First-principles data

When As2Ge2TiZr [P4mm, No. 99] is calculated with DFT (r2SCAN), the single-crystal elastic constant C33 is 236.1 GPa, the single-crystal elastic constant C44 is 56.54 GPa, the Poisson's ratio νH in the Hill approximation is 0.229, the polycrystalline longitudinal sound velocity is 5.746 km s⁻¹, the isotropic aggregate VS is 3.408 km s⁻¹ and the θD from the mean sound velocity is 430.6 K.
We ran DFT (PBEsol) on SrPtTe [I41md] and found that its single-crystal elastic constant C33 is 150.8 GPa, its single-crystal elastic constant C44 is 14.97 GPa, its Poisson's ratio νH in the Hill approximation is 0.361, its polycrystalline longitudinal sound velocity is 3.430 km s⁻¹, its isotropic aggregate VS is 1.598 km s⁻¹ and its θD from the mean sound velocity is 180.4 K.
We ran hybrid DFT (HSE06) on Sc4Zr [I4/m, No. 87] and found that its single-crystal elastic constant C33 is 86.53 GPa, its single-crystal elastic constant C44 is 43.30 GPa, its Poisson's ratio νH in the Hill approximation is 0.292, its polycrystalline longitudinal sound velocity is 5.263 km s⁻¹, its isotropic aggregate VS is 2.851 km s⁻¹ and its θD from the mean sound velocity is 324.9 K.
We ran DFT (PBEsol) on LaLu2NO2 [P-3m1, No. 164] and found that its single-crystal elastic constant C33 is 269.5 GPa, its single-crystal elastic constant C44 is 124.9 GPa, its direction-averaged Drude plasma frequency is 3.872 eV, its basal-plane Drude plasma energy ħω_p is 4.097 eV, its c-axis Drude plasma frequency is 3.376 eV and its direction-averaged resistivity scaling figure of merit (ρ0λ) is 24.02 10⁻¹⁶ Ω m².
When Rh6ZnGaSn4 [P6/mmm] is calculated with DFT (PBEsol), the single-crystal elastic constant C33 is 287.2 GPa, the single-crystal elastic constant C44 is 65.68 GPa, the Poisson's ratio νH in the Hill approximation is 0.313, the polycrystalline longitudinal sound velocity is 5.061 km s⁻¹, the isotropic aggregate VS is 2.641 km s⁻¹ and the θD from the mean sound velocity is 332.8 K.
When Al3RuSi2Y3 [P-62m, No. 189] is calculated with DFT (PBEsol), the single-crystal elastic constant C33 is 190.7 GPa, the single-crystal elastic constant C44 is 100.1 GPa, the Poisson's ratio νH in the Hill approximation is 0.214, the polycrystalline longitudinal sound velocity is 6.350 km s⁻¹, the isotropic aggregate VS is 3.828 km s⁻¹ and the θD from the mean sound velocity is 472.8 K.
When As2BaLaNi2 [P-3m1, No. 164] is calculated with DFT (PBEsol), the single-crystal elastic constant C33 is 122.6 GPa, the single-crystal elastic constant C44 is 38.70 GPa, the direction-averaged Drude plasma frequency is 3.191 eV, the basal-plane Drude plasma energy ħω_p is 3.868 eV, the direction-averaged resistivity scaling figure of merit (ρ0λ) is 24.10 10⁻¹⁶ Ω m² and the ρλ perpendicular to the c-axis is 16.46 10⁻¹⁶ Ω m².
We ran DFT (PBEsol) on Li2NaP2Sc [P-3m1, No. 164] and found that its single-crystal elastic constant C33 is 35.75 GPa, its single-crystal elastic constant C44 is 45.62 GPa, its Poisson's ratio νH in the Hill approximation is 0.111, its polycrystalline longitudinal sound velocity is 6.166 km s⁻¹, its isotropic aggregate VS is 4.078 km s⁻¹ and its θD from the mean sound velocity is 523.2 K.